Simulation summary

1. NbFeCo intermetallic (Imma): r2SCAN density ρ 8.54 g/cm^3, cohesion energy 5.33 eV atom⁻¹, DOS at E$_{F}$ 0.818 per eV per atom